## amorphous SiO2 with 4.1 OH/nm², band of the bend of OH bonded to Si (mixed with the antisymmetric Si-O stretch of OH bonded to Si; the 3rd highest in wavenumber of 3 such; one mode per cell) at the reacting site after the step (O)2Hf(NEtMe)2* + H2O → (O)2Hf(NEtMe)(OH)* + HNEtMe (earlier: Hf(NEtMe)4 binds at O-H and loses NEtMe as HNEtMe, then the grafted group loses NEtMe as HNEtMe to another O-H), 1.5 nm² cell
DFT (PBEsol) results
remark: not checked against measurements; one small patch, and a learned potential made the glass; the product may have lower forms
per-cell infrared absorption intensity for light polarized normal to the surface: 2.2 km/mol